Computed values

r2SCAN+rVV10 predicts that SrBi2O(BO3)2 (space group P6_3/m) has a theoretical bandgap of 3.25 eV. HSE06 gives Sc7Au2Te2 (space group Imm2) a theoretical bandgap of 0.00 eV. HSE06 predicts that BeB2C2 (space group Pmmn) has a theoretical bandgap of 1.08 eV. HSE06 predicts that double perovskite Sr2NdBiO6 (remark: 4f levels left out) has a theoretical bandgap of 3.57 eV. HSE06 gives Ca3SbBO3 (space group P63/mmc) a theoretical bandgap of 2.91 eV. HSE06 gives CsHoZnTe3 (space group Cmcm) (remark: 4f levels left out) a theoretical bandgap of 2.14 eV. Experimentally, it has a band gap of 2.12 eV (orthorhombic, approximate). HSE06 gives SmCuS2 (space group P21/c) (remark: 4f levels left out) a theoretical bandgap of 2.09 eV. HSE06 gives LaSc3Se6 (space group P2_1/m) a theoretical bandgap of 1.05 eV. HSE06 predicts that NiV2Te2O10 (space group P-1) has a theoretical bandgap of 3.00 eV. DD-r2SCANH with spin-orbit coupling predicts that GeNb2O6 (space group Cc) has a theoretical bandgap of 3.07 eV. HSE06 gives In2ZrSe3 (space group P2_1/m) a theoretical bandgap of 0.39 eV. r2SCAN predicts that CsAu2Sn2 (space group I4/mmm) has a theoretical bandgap of 0.00 eV.